Within r2SCAN, TaRhSn (F-43m) is found to have a static dielectric constant κ of 26.7.
Within r²SCAN and r²SCAN+rVV10, PbBi4Te7 (P-3m1) is found to have a static dielectric constant κ of 82.4.
Within r2SCAN, Na4WO5 (P-1) is found to have a static dielectric constant κ of 12.1.
Within r2SCAN, M'-TmTaO4 is found to have a static dielectric constant κ of 16.4.
BaW2O6 (C2/m) was studied in r²SCAN+U and HSE06, where its static dielectric constant κ equals 13.5.
Within r2SCAN, La4Ti3O12 (R-3) is found to have a static dielectric constant κ of 58.6.
SrLaMnSnO6 (P1) was studied in r²SCAN+U and HSE06, where its static dielectric constant κ equals 19.8.
Within r2SCAN, LaAg2BiO2S2 (P4mm) is found to have a static dielectric constant κ of 90.6.
When As2O3 (senarmontite type, Fd-3m) is measured, the static permittivity is 3.3. Within r²SCAN and r²SCAN+rVV10, claudetite II (As2O3) is found to have a static dielectric constant κ of 7.2.
Mg6VO8 (Fm-3m) was studied in r²SCAN+U and HSE06, where its static dielectric constant κ equals 10.6.
Within r²SCAN and r²SCAN+rVV10, Bi3InS6 (R3m) is found to have a static dielectric constant κ of 44.3.
V2MoSiO6 (P1) was studied in r²SCAN+U and HSE06, where its static dielectric constant κ equals 11.8.
RuPS (P21/c) was studied in r2SCAN, where its static dielectric constant κ equals 23.3.
Within r2SCAN, Ca3MoO6 (R-3) is found to have a static dielectric constant κ of 15.7.
Within r2SCAN, CaLa4Si3O13 (P63) is found to have a static dielectric constant κ of 17.2.
Within r2SCAN, Hf2O(AsO4)2 (C2/m) is found to have a static dielectric constant κ of 9.9.
Within r2SCAN, Ga5P3Se3 (Pmm2) is found to have a static dielectric constant κ of 11.0.
SrAs (P-6m2) was studied in r²SCAN and r²SCAN+rVV10, where its static dielectric constant κ equals 12.4.
Within r²SCAN and r²SCAN+rVV10, In2GeS (I-42d) is found to have a static dielectric constant κ of 16.8.
Within r2SCAN, Zn2TeS (Cm) is found to have a static dielectric constant κ of 10.0.
Within r²SCAN and r²SCAN+rVV10, AgIn2PSe2 (I-4m2) is found to have a static dielectric constant κ of 12.0.
Experiment gives V2O5 (Pmmn) a static permittivity of 13.84. V2O5 (P21/c) was studied in r²SCAN and r²SCAN+rVV10, where its static dielectric constant κ equals 9.3.
Within r²SCAN+U and HSE06, Li2MnF5 (C2/c) is found to have a static dielectric constant κ of 7.7.
Ca3Al3N5 (P-1) was studied in r2SCAN, where its static dielectric constant κ equals 16.2.